DFT results

Within LAK on r2SCAN geometries, an O atom (bonded to 1 Ga and 2 Zn at 1.84 to 2.00 Å) in amorphous InGaZnO4 with a low mass density of 4.75 g cm⁻³ (quenched, defect-free, sample ID 1) (remark: such values missed their lab check; a learned potential made the glass) is found to have a nuclear quadrupole coupling constant C_Q of ¹⁷O of 4.95 MHz.

Within LAK on r2SCAN geometries, an O atom (bonded to 3 In and 1 Zn; 2.86 Å from the defect) at interstitial H (charge -1; as H on metal; nearest metals In at 1.9 Å, In at 2.1 Å, In at 2.9 Å, In at 3.0 Å and Zn at 3.4 Å) in In-Ga-Zn oxide (amorphous, 4:1:1 metal atomic ratio) (remark: such values missed their lab check; a learned potential made the glass; usually not the lowest form at this charge) is found to have a nuclear quadrupole coupling constant C_Q of ¹⁷O of 2.34 MHz.

Within LAK on r2SCAN geometries, an O atom (bonded to 2 In and 1 Ga at 1.78 to 2.17 Å) in In-Ga-Zn oxide (amorphous, 2:2:1 metal atomic ratio) (quenched, defect-free, sample ID 7) (remark: such values missed their lab check; a learned potential made the glass) is found to have a nuclear quadrupole coupling constant C_Q of ¹⁷O of 4.35 MHz.

Within r²SCAN, an O atom (bonded to 4 In; 3.29 Å from the defect) at interstitial H (charge -1; as a hydroxyl; nearest metals Ga at 2.3 Å, In at 2.4 Å, In at 2.6 Å, Zn at 2.7 Å and In at 2.9 Å) in amorphous In-Ga-Zn oxide (In:Ga:Zn = 2:1:2) (remark: such values missed their lab check; a learned potential made the glass; metals trap two of the electrons, and in HSE06 such forms are almost never as stable as charge +1) is found to have a nuclear quadrupole coupling constant C_Q of ¹⁷O of -1.42 MHz and an electric-field-gradient (EFG) asymmetry η of 0.23.

Within LAK on r2SCAN geometries, an O atom (bonded to 2 In, 1 Ga and 1 Zn at 1.82 to 2.62 Å) in In-Ga-Zn oxide (amorphous, 3:1:2 metal atomic ratio) (quenched, defect-free, sample ID 6) (remark: such values missed their lab check; a learned potential made the glass) is found to have a nuclear quadrupole coupling constant C_Q of ¹⁷O of 4.11 MHz.

An O atom (bonded to 1 In and 2 Ga; 2.74 Å from the defect) at an O vacancy (charge +2; the missing O was bonded to 2 In and 1 Ga; nearest metals In at 2.4 Å, In at 2.5 Å, Ga at 3.0 Å, In at 3.2 Å and Ga at 3.4 Å) in a-In-Ga-O (cation ratio In:Ga = 3:1) was studied in HSE06 on r2SCAN geometries (remark: such values missed their lab check; a learned potential made the glass), where its nuclear quadrupole coupling constant C_Q of ¹⁷O equals 5.23 MHz.

Within LAK on r2SCAN geometries, an O atom (bonded to 4 Zn; 3.05 Å from the defect) at an O vacancy (charge +2; the missing O was bonded to 4 Zn; nearest metals Zn at 2.0 Å, Zn at 2.1 Å, Zn at 2.2 Å, Zn at 2.8 Å and Zn at 3.3 Å) in amorphous In-Ga-Zn oxide (In:Ga:Zn = 1:1:4) (remark: such values missed their lab check; a learned potential made the glass) is found to have a nuclear quadrupole coupling constant C_Q of ¹⁷O of 2.59 MHz.